{"compound": "MnScTiO5", "space_group": "P2_12_12_1, No. 19", "method": "PET-OMat, harmonic, on a structure that the potential relaxed and DFT didn't", "MLIP-predicted lowest ω_opt(Γ) (< 0 if imaginary) [cm-1]": 65, "ω_max(Γ) (MLIP, no LO-TO splitting) [cm-1]": 758, "phonon ω_min over cell-doubling q (ML potential, < 0 if imaginary) [cm-1]": -13, "highest phonon frequency from a machine-learned interatomic potential [cm-1]": 843}
{"compound": "ZrTa2Ge3", "space_group": "P2_1/c, No. 14", "method": "PET-MAD, harmonic, on a structure that the potential relaxed and DFT didn't", "MLIP-predicted lowest ω_opt(Γ) (< 0 if imaginary) [cm-1]": 30, "ω_max(Γ) (MLIP, no LO-TO splitting) [cm-1]": 285, "phonon ω_min over cell-doubling q (ML potential, < 0 if imaginary) [cm-1]": 15, "frequency of the most unstable phonon mode with a machine-learned interatomic potential (negative, or 0 if all modes are stable) [cm-1]": 0, "highest phonon frequency from a machine-learned interatomic potential [cm-1]": 285, "average phonon frequency from a machine-learning interatomic potential [cm-1]": 161}
{"compound": "Sc2Ta3Ir5", "space_group": "P2_1/m, No. 11", "method": "PET-MAD, harmonic, on a structure that the potential relaxed and DFT didn't", "MLIP-predicted lowest ω_opt(Γ) (< 0 if imaginary) [cm-1]": 12, "ω_max(Γ) (MLIP, no LO-TO splitting) [cm-1]": 309, "phonon ω_min over cell-doubling q (ML potential, < 0 if imaginary) [cm-1]": 5, "frequency of the most unstable phonon mode with a machine-learned interatomic potential (negative, or 0 if all modes are stable) [cm-1]": 0, "highest phonon frequency from a machine-learned interatomic potential [cm-1]": 349, "average phonon frequency from a machine-learning interatomic potential [cm-1]": 145}
{"compound": "Cs2MnBr4", "space_group": "P42/nnm", "method": "PET-OMat, harmonic, on a structure that the potential relaxed and DFT didn't", "MLIP-predicted lowest ω_opt(Γ) (< 0 if imaginary) [cm-1]": 4, "ω_max(Γ) (MLIP, no LO-TO splitting) [cm-1]": 231, "phonon ω_min over cell-doubling q (ML potential, < 0 if imaginary) [cm-1]": -6, "highest phonon frequency from a machine-learned interatomic potential [cm-1]": 232}
{"compound": "ordered NiSb0.5P0.5", "space_group": "Pnma, No. 62", "method": "PET-MAD, harmonic, on a structure that the potential relaxed and DFT didn't", "MLIP-predicted lowest ω_opt(Γ) (< 0 if imaginary) [cm-1]": 58, "ω_max(Γ) (MLIP, no LO-TO splitting) [cm-1]": 374, "phonon ω_min over cell-doubling q (ML potential, < 0 if imaginary) [cm-1]": 33, "frequency of the most unstable phonon mode with a machine-learned interatomic potential (negative, or 0 if all modes are stable) [cm-1]": 0, "highest phonon frequency from a machine-learned interatomic potential [cm-1]": 379, "average phonon frequency from a machine-learning interatomic potential [cm-1]": 194}
{"compound": "iron(III) fluoride (FeF3)", "space_group": "P6_322, No. 182", "method": "PET-OMat, harmonic, on a structure that the potential relaxed and DFT didn't", "MLIP-predicted lowest ω_opt(Γ) (< 0 if imaginary) [cm-1]": 136, "ω_max(Γ) (MLIP, no LO-TO splitting) [cm-1]": 586, "phonon ω_min over cell-doubling q (ML potential, < 0 if imaginary) [cm-1]": 65, "frequency of the most unstable phonon mode with a machine-learned interatomic potential (negative, or 0 if all modes are stable) [cm-1]": 0, "highest phonon frequency from a machine-learned interatomic potential [cm-1]": 634, "average phonon frequency from a machine-learning interatomic potential [cm-1]": 287}
{"compound": "Cu3AlP2", "space_group": "Pmm2, No. 25", "method": "PET-MAD, harmonic, on a structure that the potential relaxed and DFT didn't", "MLIP-predicted lowest ω_opt(Γ) (< 0 if imaginary) [cm-1]": 14, "ω_max(Γ) (MLIP, no LO-TO splitting) [cm-1]": 496, "phonon ω_min over cell-doubling q (ML potential, < 0 if imaginary) [cm-1]": 7, "frequency of the most unstable phonon mode with a machine-learned interatomic potential (negative, or 0 if all modes are stable) [cm-1]": 0, "highest phonon frequency from a machine-learned interatomic potential [cm-1]": 496, "average phonon frequency from a machine-learning interatomic potential [cm-1]": 219}
{"compound": "GaSi3N5", "space_group": "Pm, No. 6", "method": "PET-MAD, harmonic, on a structure that the potential relaxed and DFT didn't", "MLIP-predicted lowest ω_opt(Γ) (< 0 if imaginary) [cm-1]": 48, "ω_max(Γ) (MLIP, no LO-TO splitting) [cm-1]": 1075, "phonon ω_min over cell-doubling q (ML potential, < 0 if imaginary) [cm-1]": 23, "frequency of the most unstable phonon mode with a machine-learned interatomic potential (negative, or 0 if all modes are stable) [cm-1]": 0, "highest phonon frequency from a machine-learned interatomic potential [cm-1]": 1103, "average phonon frequency from a machine-learning interatomic potential [cm-1]": 564}
{"compound": "ZrSnGe", "space_group": "Cmcm, No. 63", "method": "PET-MAD, harmonic, on a structure that the potential relaxed and DFT didn't", "MLIP-predicted lowest ω_opt(Γ) (< 0 if imaginary) [cm-1]": 81, "ω_max(Γ) (MLIP, no LO-TO splitting) [cm-1]": 207, "phonon ω_min over cell-doubling q (ML potential, < 0 if imaginary) [cm-1]": 48, "frequency of the most unstable phonon mode with a machine-learned interatomic potential (negative, or 0 if all modes are stable) [cm-1]": 0, "highest phonon frequency from a machine-learned interatomic potential [cm-1]": 225, "average phonon frequency from a machine-learning interatomic potential [cm-1]": 140}
{"compound": "B2SeS2", "space_group": "C2/c, No. 15", "method": "PET-MAD, harmonic, on a structure that the potential relaxed and DFT didn't", "MLIP-predicted lowest ω_opt(Γ) (< 0 if imaginary) [cm-1]": 27, "ω_max(Γ) (MLIP, no LO-TO splitting) [cm-1]": 806, "phonon ω_min over cell-doubling q (ML potential, < 0 if imaginary) [cm-1]": 19, "frequency of the most unstable phonon mode with a machine-learned interatomic potential (negative, or 0 if all modes are stable) [cm-1]": 0, "highest phonon frequency from a machine-learned interatomic potential [cm-1]": 806, "average phonon frequency from a machine-learning interatomic potential [cm-1]": 404}
{"compound": "BiOS", "space_group": "P-1, No. 2", "method": "PET-MAD, harmonic, on a structure that the potential relaxed and DFT didn't", "MLIP-predicted lowest ω_opt(Γ) (< 0 if imaginary) [cm-1]": 12, "ω_max(Γ) (MLIP, no LO-TO splitting) [cm-1]": 1146, "phonon ω_min over cell-doubling q (ML potential, < 0 if imaginary) [cm-1]": 6, "highest phonon frequency from a machine-learned interatomic potential [cm-1]": 1148}
{"compound": "CsRuClO4", "space_group": "F-43m, No. 216", "method": "PET-MAD, harmonic, on a structure that the potential relaxed and DFT didn't", "MLIP-predicted lowest ω_opt(Γ) (< 0 if imaginary) [cm-1]": 57, "ω_max(Γ) (MLIP, no LO-TO splitting) [cm-1]": 927, "phonon ω_min over cell-doubling q (ML potential, < 0 if imaginary) [cm-1]": 18, "frequency of the most unstable phonon mode with a machine-learned interatomic potential (negative, or 0 if all modes are stable) [cm-1]": 0, "highest phonon frequency from a machine-learned interatomic potential [cm-1]": 942, "average phonon frequency from a machine-learning interatomic potential [cm-1]": 284}